First-principles data

With DFT-PBEsol, we obtain for C₄₈CdCs₆ (Cmmm) a total magnetic moment per atom of 0.00 μB/atom.
Calculations on AsIn₃P₃Tl (Pmm2) with r²SCAN+rVV10 yield a total magnetic moment per atom of 0.00 μB/atom.
With DFT (r2SCAN), we obtain for Mg₂SSe (P4̄m2) (remark: without LO-TO splitting) a maximum zone-center phonon frequency (no LO-TO splitting) of 332 1/cm.
Calculations on Ca₅La₄Pd₆ (R3) with DFT (r2SCAN) yield a formation energy of -0.65 eV atom⁻¹.